First-principles data

Formula	Functional	Remark	Rate constant k(25 °C) per path for terrace hops [s⁻¹]	Rate constant k(100 °C) per path for terrace hops [s⁻¹]	Rate constant k(250 °C) per path for terrace hops [s⁻¹]	Rate constant k(400 °C) per path for terrace hops [s⁻¹]
isolated Co(ads) at step B (triangular microfacet) of Ru(0001)	transition-state theory on RPBE with PBEsol's prefactor	the same calculation in r2SCAN+rVV10 missed its lab check on barriers	1.3e+08	1e+09	1e+10	3.8e+10
isolated Zr(ads) at step B (triangular microfacet) of Pt(111)	transition-state theory on PBEsol	the same calculation in r2SCAN+rVV10 missed its lab check on barriers; the adatom is metastable, as it's lower once it enters or rearranges the surface	1.5e+09	6.8e+09	3.8e+10	9.8e+10